DFT results

Ca3Sc3ZnS8 (R-3m), neutral Zn-on-Sc antisite, 60-atom cell, from the pure elements; hybrid DFT (HSE06) (remark: doubtful: it includes the strain energy of another functional's geometry); formation enthalpy: 3.07 eV
Ga3AuPd4Sr2 (P-4m2, tetragonal), neutral Sr vacancy (VSr), vs. pure elements, 30 atoms/cell; MACE-MPA-0 (machine-learned potential); formation enthalpy: 3.03 eV
SnLi2F6(001) slab (P4_2/mnm, tetragonal), film thickness 9.2 Å; hybrid DFT (HSE06); electron affinity χ: 2.56 eV
KAt(001) slab (Fm-3m, cubic), film thickness 14.4 Å; hybrid DFT (HSE06); VBM depth below vacuum: 6.07 eV
Pb5S2I6 (C2/m, monoclinic), two-dimensional (2D) nanosheet, 3L; vdW-DF-cx; calculated band gap: 1.74 eV; vs experiment: bulk Pb5S2I6 (C2/m): optical gap 2.0 eV (approximate value, reflection spectra)
Pt4S3Se5 (Pm); HSE12s; calculated minimum vertical band gap: 0.964 eV
AlZn5Ag4(110) slab (P4/mmm, tetragonal), film thickness 5.9 Å; hybrid DFT (HSE06); electron work function: 4.30 eV
WMoNb2S6Se2 (P1, triclinic); r2SCAN-L (remark: doubtful: it includes the strain energy of another functional's geometry); excess enthalpy over a mechanical mixture of Cm NbMoS3Se and Cm NbWS3Se: -1.288 meV/atom
PtPd3Ge2 (C2/c, monoclinic); BLYP; average DOS within approximately ±0.4 eV of the Fermi level: 0.201 states/eV per atom
CdPb5S6 (P-3m1, trigonal); MS-PBEl; calculated minimum vertical band gap: 0.752 eV
Al5Cu4Ru (Cm, monoclinic), neutral Al vacancy (VAl) (next to 5 Al, 4 Cu and 2 Ru), vs. pure elements, 30 atoms/cell; r2SCAN+SOC (remark: doubtful: it includes the strain energy of another functional's geometry); formation enthalpy: 2.42 eV
Al2Ti3 (R-3m, rhombohedral), Ta dopant on a Ti site (TaTi) (next to 6 Al and 8 Ti), 1/21 substitution; DFT (PBEsol); average DOS within approximately ±0.4 eV of the Fermi level: 0.940 states/eV per atom; electron spin polarization in an energy window around EF: -0.56 %; net μ_spin per cell: 4.667 μB; maximum local spin moment: 0.336 μB